{"compound": "freestanding (101)-oriented ZrO₂ thin film 8 cation layers thick, cut from the ferroelectric orthorhombic Pca2_1 phase", "system": "polar axis [001], coverage of 1 H₂O per 37 Å² on each face, with 1 H⁺ per 37 Å² shifted from the positive face to the negative face", "method": "one-shot HSE06 on r2SCAN+rVV10 orbitals and geometries", "remark": "not checked against measurements; sensitive to the arrangement of H; the k-mesh can miss a band edge", "ionization energy (IE) of the surface toward which the polarization points [eV]": 6.98, "ionization energy (IE) at the face with negative polarization charge [eV]": 7.41, "electron affinity (positive polarization face) [eV]": 1.60, "EA (negative polar face) [eV]": 2.03, "computed bandgap energy (counting any surface states) [eV]": 5.38}
{"compound": "unsupported 6-cation-layer HfO₂ (001) slab cleaved from the monoclinic P21/c phase", "system": "NH₃ coverage of 1 per 26 Å² on each side", "method": "HSE06 on r2SCAN+rVV10 geometries", "remark": "this method missed its lab check; sensitive to the arrangement of H; the k-mesh can miss a band edge", "IE from the bulk valence band edge (higher-E_vac face) [eV]": 7.23, "depth of the bulk valence band maximum below the lower of the two surface vacuum levels [eV]": 7.03}